Crystal  Case  Functional  Remark  ¹³C Fermi contact term a [MHz]  b(¹³C) (where A∥ = a + 2b) [MHz]
4H-silicon carbide  Rh_{Si}, 4H polytype, charge 0, spin 1/2, on the hexagonal site of Si, about Cs symmetry, nucleus: C with 3 Si at 1.84 to 1.85 Å and 1 Rh at 2.06 Å, 2.06 Å from the atom with the most spin  r2SCAN on HSE06 geometries  in a test radical the isotropic part was over 25% off the all-electron value  54.5  18.0